{"formula": "monoclinic SrPt₂Al₃", "sg": "C2/m, #12", "xc": "DFT (r2SCAN)", "volume [A^3/atom]": 19.1}
{"formula": "orthorhombic HoNiSi", "sg": "Pnma, #62", "xc": "DFT (r2SCAN)", "density [g/cm^3]": 8.39, "decomposition energy (negative if stable) [meV atom⁻¹]": -27, "electronic DOS g(EF) [per eV per atom]": 0.55}
{"formula": "Ti5GeN4", "sg": "P63/mmc", "xc": "DFT (r2SCAN)", "volume [A^3/atom]": 10.8}
{"formula": "MnGaAl", "sg": "P4/nmm", "xc": "DFT (r2SCAN)", "maximum atomic magnetic moment μ_max [μB]": 3.25, "saturation magnetization [T]": 0.00, "absolute value of the spin polarization at EF [%]": 0.00, "E(lowest non-FM order) − E(FM) [meV per magnetic atom]": -19}
{"formula": "BaTaS3", "sg": "P63/mmc", "case": "(10-10) surface", "xc": "r2SCAN+rVV10", "specific surface energy [J/m2]": 0.44}
{"formula": "tetragonal Mg₅AgGa₂", "sg": "I4/mcm, #140", "xc": "DFT (r2SCAN)", "calculated band gap Eg [eV]": 0.00}
{"formula": "α-MnAs", "xc": "DFT (r2SCAN)", "density [g/cm^3]": 6.22, "decomposition energy (negative if stable) [meV atom⁻¹]": -66, "E_coh per atom [eV/atom]": 3.50, "electronic DOS g(EF) [per eV per atom]": 0.40, "measured": "density = 6.18 g/cm³"}
{"formula": "tetragonal LaAuO", "sg": "P4/nmm, #129", "xc": "r2SCAN+rVV10", "density [g/cm^3]": 9.59, "decomposition energy (negative if stable) [meV atom⁻¹]": 6, "E_coh per atom [eV/atom]": 6.04}
{"formula": "monoclinic Cu₂HgGeSeS₃", "sg": "Cm, #8", "xc": "hybrid DFT (HSE06)", "volume [A^3/atom]": 21.0}
{"formula": "beta-HgS", "sg": "F-43m", "case": "(100) surface", "xc": "DFT (r2SCAN)", "specific surface energy [J/m2]": 0.19}
{"formula": "tetragonal ScTaO₄", "sg": "I4₁md, #109", "xc": "hybrid DFT (HSE06)", "calculated band gap Eg [eV]": 4.84}
{"formula": "trigonal CaAs₂O₆", "sg": "P3̄1m, #162", "xc": "DD-r2SCANH with spin-orbit coupling", "offset of the lowest direct gap above the band gap computed with DD-r²SCANH [eV]": 0.29}
{"formula": "hexagonal ZnTi₄N₃", "sg": "P6₃/mmc, #194", "case": "dilute-limit Co incorporation", "xc": "DFT (r2SCAN)", "Co solution energy E_sol [eV]": 0.80, "enthalpy of solution of Co at saturation [eV]": 1.10, "lattice volume change per dissolved cobalt atom [Å3]": -3.8}
{"formula": "monoclinic C₂HN₇O₆", "sg": "P2₁/c, #14", "xc": "hybrid DFT (HSE06)", "calculated smallest direct band-gap energy Eg,dir [eV]": 4.81}
{"formula": "monoclinic Cu₇GaAl₄", "sg": "C2/m, #12", "xc": "DFT (r2SCAN)", "density [g/cm^3]": 6.28, "decomposition energy (negative if stable) [meV atom⁻¹]": 58, "E_coh per atom [eV/atom]": 3.86, "electronic DOS g(EF) [per eV per atom]": 0.26}
{"formula": "orthorhombic BaZn₂O₃(011) surface", "sg": "Immm, #71", "xc": "DFT (r2SCAN)", "molecular adsorption energy of H₂O with the functional used [eV]": -1.02}
{"formula": "Zr2V3Ni", "sg": "P63/mmc", "case": "(10-10) surface", "xc": "DFT (r2SCAN)", "specific surface energy [J/m2]": 2.15}
{"formula": "hexagonal ErPtP", "sg": "P6̄m2, #187", "xc": "DFT (r2SCAN)", "volume [A^3/atom]": 18.5}
{"formula": "tetragonal Zr₅RuSb₂", "sg": "I4/mcm, #140", "case": "interstitial S (Sᵢ)", "xc": "DFT (r2SCAN)", "Eb of one added S atom [eV]": 1.34, "volume occupied by a single inserted S atom [Å3]": 28.1, "S-induced change in net cell magnetic moment (one atom added) [μB]": 0.00}
{"formula": "rhombohedral BaPb(BO₃)₂", "sg": "R3̄, #148", "xc": "DFT (r2SCAN)", "shear modulus G [GPa]": 35, "Young's modulus E [GPa]": 94}
{"formula": "monoclinic CdGeO₃", "sg": "C2/c, #15", "xc": "hybrid DFT (HSE06)", "E_form [eV/atom]": -1.51}
{"formula": "Ca5SiO4(PO4)2", "sg": "P212121", "xc": "hybrid DFT (HSE06)", "calculated smallest direct band-gap energy Eg,dir [eV]": 6.67, "measured": "Ca5SiO4(PO4)2 (Pnma): optical gap = 5.16 eV (powder, diffuse reflectance)"}
{"formula": "β-Ca₃N₂", "xc": "hybrid DFT (HSE06)", "calculated smallest direct band-gap energy Eg,dir [eV]": 1.83, "measured": "Ca3N2 (α, anti-bixbyite, Ia-3): band gap = 1.55 eV"}
{"formula": "Zn15PtO16", "sg": "Cm", "xc": "r2SCANh", "calculated band gap Eg [eV]": 1.43}